DFT results

crystal  space group  case  functional  remark  result  experiment
V2Se5  C2/c, #15  -  HSE12s  -  magnetic moment per atom 0.57 μB/atom  -
Cd3InAlS6  R3m, #160  -  r2SCAN+D3(BJ)  -  atomic volume 23.1 Å³ per atom  -
AuInTe2  R3m, #160  -  DFT (PBEsol)  -  atomic volume 32.7 Å³ per atom  -
In2P2S2Te5Se  P1  +1% uniaxial strain along [010], other dimensions held  r2SCAN meta-GGA  -  lowest zone-center optical phonon frequency (negative if imaginary) 29.15 1/cm  -
Mg3Ni2Cu  Cmmm, #65  -  DFT (PBEsol)  -  lowest zone-center optical phonon frequency (negative if imaginary) 32.49 1/cm  -
Sn6SiO8  F-43m, #216  at 10 GPa  HSE06 hybrid DFT  -  lowest zone-center optical phonon frequency (negative if imaginary) -100.4 1/cm  -
GeSiCSn  P-4m2, #115  -  DFT (PBEsol)  -  mean density of states in a window of roughly ±0.2 eV centred on E_F 0.240 states/eV per atom  -
In3Ga2N4As  R3m, #160  -  r2SCAN meta-GGA  -  mean density of states in a window of roughly ±0.2 eV centred on E_F 0.055 states/eV per atom  -
Mg2ZnCu2O5  Imm2  -  r2SCAN meta-GGA  -  atomic volume 11.6 Å³ per atom  -
Ga3PAsSb  C222, #21  -  r2SCAN meta-GGA  -  E_form -0.36 eV per atom  -
InAl3Sb2P2  P3m1  +1.5% uniaxial strain along [1-100]  HSE06 hybrid DFT  -  calculated minimum direct energy gap 0.706 eV; energy relative to the unstrained structure 1.751 meV per atom; longitudinal stress in uniaxial tension (+) or compression (−) 1.440 GPa  -
RuPt  P-6m2, #187  -  DFT (PBEsol)  -  ρλ perpendicular to the c-axis 5.156 10⁻¹⁶ Ω m²; (ρλ)_c 4.978 10⁻¹⁶ Ω m²  -
MgPd2Zn  P4/mmm, #123  -  DFT-LDA  -  atomic volume 14.2 Å³ per atom  -
Zn8S6TeSe  Pm, #6  -  DFT (PBEsol)  -  reciprocal of the direction-averaged inverse hole effective mass 0.391 mₑ; Hill shear modulus 31.52 GPa; E_VRH 82.51 GPa; VRH Poisson's ratio 0.309; isotropic aggregate V_P 4.947 km/s  -
Ta2Zr3VN6  P-6m2, #187  -  HSE06 hybrid DFT  doubtful: it includes the strain energy of another functional's geometry  E_form -1.40 eV per atom  -
AuAsO2  P21/m  -0.8% biaxial strain in the (001) plane  r2SCAN meta-GGA  doubtful: this method may have relaxed the cell to another structure than the given one; without LO-TO splitting  highest phonon wavenumber at q = 0 (without LO–TO splitting) 747 1/cm  -
YScO4  Cm, #8  -1% biaxial strain in the (010) plane  DFT (PBEsol)  -  energy relative to the unstrained structure 1.491 meV per atom; direction-averaged in-plane stress σ_ip (positive for tension) -2.041 GPa  -
Mg2TiTaN4  P2/m  -  r2SCAN meta-GGA  -  calculated VBM–CBM gap 0.00 eV  -
BaN6  Fddd, #70  -  HSE06 hybrid DFT  -  E_form -0.11 eV per atom  BaN6 (P21/m): formation enthalpy -5.3 kcal/mol
TiGa  P4/mmm, #123  -  DFT (PBEsol)  doubtful  mean density of states in a window of roughly ±0.2 eV centred on E_F 0.834 states/eV per atom  -
Rb2TlI3  Immm, #71  -0.75% biaxial strain in the (001) plane  PET-OMat-S (machine-learned potential)  -  energy relative to the unstrained structure 0.312 meV per atom; direction-averaged in-plane stress σ_ip (positive for tension) -0.135 GPa  -
CsAlS2  C2/c  -  r2SCAN-L  -  atomic volume 30.6 Å³ per atom  -
NbW2  Cmme  -  r2SCAN meta-GGA  -  atomic volume 16.5 Å³ per atom  -
Mg3ZnO4  Pm-3m, #221  -1% biaxial strain in the (001) plane  revTPSS  -  atomic volume 9.4 Å³ per atom  -
NaInTe2  R-3m, #166  -  PET-OMat-S (machine-learned potential)  without LO-TO splitting  highest phonon wavenumber at q = 0 (without LO–TO splitting) 157 1/cm  -
CaHe2TiF6  Fm-3m, #225  -  PET-MAD-S 1.6 (machine-learned potential)  -  lowest zone-center optical phonon frequency (negative if imaginary) 64.83 1/cm  -
V2Fe3Al  P4/mmm  -  optPBE-vdW  -  mean density of states in a window of roughly ±0.4 eV centred on E_F 0.904 states/eV per atom; spin polarization near the Fermi level 32.56 %; maximum local spin moment 0.973 μ_B  -
HgZnTe2  P-4m2, #115  -  HISS  -  atomic volume 31.4 Å³ per atom  -
CsScTe2  Ama2, #40  -  DFT (PBEsol)  -  lowest zone-center optical phonon frequency (negative if imaginary) 22.76 1/cm; mean electronic dielectric constant ε_∞ 4.643; long-wavelength index of refraction (isotropic average) 2.155  -
Sm2Ag2ZnHgGa4  C222, #21  -  DFT (PBEsol)  -  E_form -0.41 eV per atom  -
TaRuCu4  F-43m, #216  -  MACE-MPA-0 (machine-learned potential)  -  atomic volume 12.7 Å³ per atom  -
SrZnGa2Sn  Imm2, #44  -  HSE06 hybrid DFT  doubtful: it includes the strain energy of another functional's geometry  E_form -0.37 eV per atom  -